Computed values

r2SCAN+rVV10 run on rhombohedral BaTiO3 (11-20) deposited on ZnGeAs2 (101), fit 2 finished: ideal work of separation (W_sep) = 0.716 J m-2, minimum atom–atom distance between film and substrate = 1.94 Å, interfacial dipole shift = -1.01 eV